## Cs2Hg2Te3 (C2/m), strained +4.5% in shear between [100] and [010]
r2SCAN meta-GGA results
E_strain: 2.699 meV atom⁻¹
τ: 0.438 GPa

## ordered RuGe0.5Si0.5 (P21), ε_biax = +1.2% in the (010) plane
r²SCAN+rVV10 results
E_strain: 3.343 meV atom⁻¹
⟨σ_∥⟩ (tension positive): 3.262 GPa

## Hf3Ga2 (P4/mbm), ε_biax = +2% in the (001) plane
r²SCAN+SOC results
remark: doubtful
E_strain: 3.477 meV atom⁻¹

## Ga2SnTe (I-42d), +3% uniaxial strain along [100], other dimensions held
PET-OMat-S (machine-learned potential) results
E_strain: 4.503 meV atom⁻¹
applied uniaxial stress (σ > 0 for tension): 1.487 GPa

## Sr2GaP2O8F2 (P21/c), ε_biax = +1.5% in the (001) plane
DFT (PBEsol) results
E_strain: 2.474 meV atom⁻¹
⟨σ_∥⟩ (tension positive): 2.011 GPa

## Ta3Ni4 (I4/mmm), +0.8% biaxial strain in the (110) plane
SevenNet-l3i5 (machine-learned potential) results
E_strain: 1.774 meV atom⁻¹
⟨σ_∥⟩ (tension positive): 2.559 GPa

## beta-trilithium nitride, strained +4.5% in shear between [11-20] and [1-100]
CHGNet 0.3.0+D3(BJ) (machine-learned potential) results
E_strain: 1.752 meV atom⁻¹
τ: 1.565 GPa

## γ-gallium(II) selenide, +2.4% axial strain in the [1-100] direction
DFT-LDA results
E_strain: 3.638 meV atom⁻¹
applied uniaxial stress (σ > 0 for tension): 2.004 GPa

## Fe2NiB (I-4), +3% axial strain in the [100] direction
PET-OMat-S (machine-learned potential) results
E_strain: 2.568 meV atom⁻¹
applied uniaxial stress (σ > 0 for tension): 2.595 GPa

## La2Au4Zn2AlGa (C222), strained +3.6% in shear between [100] and [010]
r2SCAN meta-GGA results
E_strain: 2.786 meV atom⁻¹
τ: 1.163 GPa

## Zr2TiPtS8 (P2/m), +3.6% axial strain in the [010] direction
SevenNet-l3i5+D3(BJ) (machine-learned potential) results
E_strain: 9.044 meV atom⁻¹
applied uniaxial stress (σ > 0 for tension): 4.086 GPa

## cubic trihafnium tetranitride, ε_biax = +3% in the (110) plane
rMS-RPBEl results
E_strain: 19.91 meV atom⁻¹
⟨σ_∥⟩ (tension positive): 8.959 GPa

## SrMg2Sb2O8 (R-3), +2.25% biaxial strain in the (0001) plane, other dimensions held
PET-MAD-S 1.6 (machine-learned potential) results
E_strain: 9.392 meV atom⁻¹
⟨σ_∥⟩ (tension positive): 4.776 GPa

## Ba2ZnF6 (I4/mmm), ε_biax = -1% in the (110) plane
PET-OMAD-S+D3(BJ) (machine-learned potential) results
E_strain: 0.834 meV atom⁻¹
⟨σ_∥⟩ (tension positive): -0.916 GPa

## C2Cl4N3P (Cmcm), (010)-plane biaxial strain: +1.5%, cell clamped out of plane
rVV10 results
E_strain: 0.741 meV atom⁻¹
⟨σ_∥⟩ (tension positive): 0.393 GPa

## M'-lutetium orthotantalate (P2/c), ε_biax = +1% in the (100) plane
PET-MAD-S 1.6 (machine-learned potential) results
E_strain: 1.752 meV atom⁻¹
⟨σ_∥⟩ (tension positive): 2.401 GPa

## SnSi7C2Ge6 (R3m), ε_biax = +0.8% in the (0001) plane
DFT (PBEsol) results
E_strain: 1.435 meV atom⁻¹
⟨σ_∥⟩ (tension positive): 1.529 GPa

## ordered InAs0.375Sb0.625 (C222), -2.4% axial strain in the [100] direction
DFT (PBEsol) results
remark: doubtful
E_strain: 3.047 meV atom⁻¹

## Hg3Zn5S6Te2 (P3m1), +1% uniaxial strain along [0001], other dimensions held
MACE-MPA-0 (machine-learned potential) results
E_strain: 0.747 meV atom⁻¹
applied uniaxial stress (σ > 0 for tension): 0.953 GPa

## Sn6GeSi5 (P3m1), (11-20)-plane biaxial strain: +1.5%, cell clamped out of plane
GFN1-xTB (tight binding) results
E_strain: 5.634 meV atom⁻¹
⟨σ_∥⟩ (tension positive): 2.150 GPa

## WIrCo2 (Cmcm), ε_biax = -1.6% in the (010) plane
PET-OMat-S (machine-learned potential) results
E_strain: 11.99 meV atom⁻¹
⟨σ_∥⟩ (tension positive): -9.747 GPa

## AgCu2S2O10 (C2/m), -2% axial strain in the [010] direction
DFT (PBEsol) results
E_strain: 1.231 meV atom⁻¹
applied uniaxial stress (σ > 0 for tension): -1.192 GPa

## TiNb2AlC2 (P63/mmc), strained +3.38% in shear between [1-100] and [0001]
PET-OMAD-S (machine-learned potential) results
E_strain: 6.268 meV atom⁻¹
τ: 4.564 GPa

## GeSi2O6 (C222), ε_biax = +0.8% in the (001) plane
PET-OMAD-S (machine-learned potential) results
E_strain: 0.672 meV atom⁻¹
⟨σ_∥⟩ (tension positive): 0.913 GPa